Calculated properties

| compound | space group | method | result |
|---|---|---|---|
| LaIrGa | P63/mmc | r2SCAN meta-GGA | optical absorption per unit volume of a small spherical particle in water between 400 and 700 nm 15 μm²/μm³; optical absorption per unit volume of a small spherical particle in water between 700 and 1350 nm 6.7 μm²/μm³ |
| hexagonal Sn₂In₃PtCa₃ | P6̄2m | r2SCAN meta-GGA | Fermi-level density of states g(E_F) in the presence of SOC 0.26 per eV per atom |